Computed values

Q: What does vdW-DF3-opt1 give for Cs3RbOBr2 (Immm)?
A: The computed band gap is 0.55 eV.

Task: estimate the r²SCAN result for a (100) slab of Zr3GaO (Cmcm) (thickness t = 5.2 Å).
Answer: density of states within about 0.2 eV of the Fermi level 0.967 states/eV per atom

Task: estimate the r²SCAN result for HfTiSn (P-62m).
Answer: density of states within about 0.4 eV of the Fermi level 0.622 states/eV per atom

Task: estimate the r²SCAN+SOC result for the (100) surface of YIrZn (Cmcm) (4.1 Å film).
Answer: work function 3.27 eV

Q: What does optB88-vdW give for neutral Ga(Al) (site 3 of 3) in Ba2Ga3Al4Ge (P-4m2) (40-atom supercell, referenced to the pure elements) (remark: doubtful: it includes the strain energy of another functional's geometry)?
A: The formation energy is -0.02 eV.

Q: What does PBEsol give for Ge(O) in ceria (cerium dioxide) (Fm-3m) (3.12% Ge doping)?
A: The lattice constant a is 5.485 Å, the mean distance from the doped site to its 4 nearest neighbours is 2.066 Å and the change in volume per atom is 4.813 %.

Q: What does LDA give for ScSb3Se4S2 (Pm) (remark: doubtful)?
A: The mean electron effective mass is 0.32 electron masses.

Q: What does HSE06 give for a (010) slab of CsMgTlTe2 (C2/m) (thickness t = 7.0 Å)?
A: The computed band gap is 2.35 eV.

Task: estimate the BEEF-vdW result for W(Mo) in Nb2MoCu (P4/mmm) (site fraction 1/8) (remark: doubtful: it includes the strain energy of another functional's geometry).
Answer: substitution energy 0.23 eV

Q: What does HISS give for C(B) in a sheet of boron monoselenide (site fraction 1/32)?
A: The computed widest gap near the Fermi level is 2.462 eV, the computed gap between filled and empty levels is 0.839 eV, the net spin moment of the cell is 1 μB and the largest spin moment on one atom is 0.227 μB.

Task: estimate the PBEsol result for S substituting for Cl (12-fold site) in Ba2SrCl6 (P-62m) (8.33% S).
Answer: net spin moment of the cell 1 μB and largest spin moment on one atom 0.708 μB

Q: What does PBEsol give for ordered Cs0.5Li2.5Bi (P3m1)?
A: The density is 4.335 g/cm³, the mean distance to the nearest neighbour is 2.880 Å, the lattice constant a is 4.829 Å, the lattice constant c is 11.11 Å and the mean distance from Li to its 6 nearest neighbours is 2.932 Å.